Computed values

With r2SCAN+rVV10, we obtain for the (11-20) surface of KHS (R3m) (7.4 Å film) (remark: doubtful: it includes the strain energy of another functional's geometry) a surface energy of 0.30 J/m².
Calculations on FeCoPtNi (I-4m2, #119) with PET-OMat-S (machine-learned potential) yield an enthalpy of formation of -0.12 eV/atom.
Calculations on a silicon dopant on a germanium site (Si(Ge)) in BaMgAgGe2 (I-4m2, #119) (1 of 10 replaced) with HISS yield a DOS near EF (about ±0.4 eV) of 0.231 states/eV per atom.
With MACE-MPA-0 (machine-learned potential), we obtain for a Nb2CrRuN2(110) slab (P4mm, #99) (thickness t = 8.5 Å) a surface energy of 1.66 J/m².
Calculations on ordered Ta0.25Nb0.75Pt3 (Fmm2, #42) with DFT-r2SCAN yield a volume of 15.6 Å^3/atom.
With r2SCAN+rVV10, we obtain for a neutral yttrium antisite on the zinc site (Y(Zn)) in YRuZn2 (I4/mmm, #139) (cell size N_atoms = 32) a DOS near EF (about ±0.4 eV) of 0.378 states/eV per atom.
Calculations on a BaNiSn(001) slab (P2_13, #198) (thickness t = 10.3 Å) with DFT-r2SCAN yield a surface energy of 0.83 J/m².
Calculations on V substituting for Hf (site 1 of 2) in HfTiS3Se (P-1) (1 in 4) with r2SCAN+D3(BJ) (remark: doubtful: the moment doesn't fit the electron count, so bands are partly filled on this k-mesh) yield a net μ_spin per cell of 1.15 μB and a maximum site-projected spin moment of 1.238 μB.
With DFT (LDA), we obtain for a neutral Hf vacancy in HfZrNi4 (F-43m) (24-atom cell) a DOS near EF (about ±0.4 eV) of 0.854 states/eV per atom.
With DFT-r2SCAN, we obtain for an aluminum dopant on a magnesium site (Al(Mg)) in BaMg2Si2 (I4/mmm, #139) (1 of 10 replaced) a ΔE_sub of 0.35 eV.
Calculations on ZrCuGe (I4/mmm) with DFT-HSE06 yield an enthalpy of formation of -0.68 eV/atom.
Calculations on In3P2As (C2, #5) with DFT-r2SCAN yield a calculated energy band gap of 0.69 eV.
Calculations on SrSnTeO6 (P312, #149) with DFT-r2SCAN yield a calculated direct band gap of 3.643 eV.
Calculations on a 2D sheet of As3Se4 with r2SCAN+SOC yield a work function of 4.53 eV.
Calculations on the (010) surface of La2AlSi (P21/m) (12.2 Å film) with DFT-PBEsol yield a calculated energy band gap of 0.00 eV.
Calculations on Fr5RbH2Cl4 (Cm, #8) (middle pair) with DFT-r2SCAN (remark: doubtful: the reference from which the result counts may be unsound) yield a pair interaction energy (negative = attractive) of -0.070 eV.